Crystal; System; Method; Smallest bond length between C of the adsorbate and W of the surface [Å]; Smallest bond length between H of the adsorbate and W of the surface [Å]; Maximum C–C bond distance in the adsorbate [Å]; C-H bond length of the adsorbed species [Å]
CHD* on W(110); chd: 1,3-cyclohexadiene; rev-vdW-DF2; 2.14; 1.95; 1.54; 1.17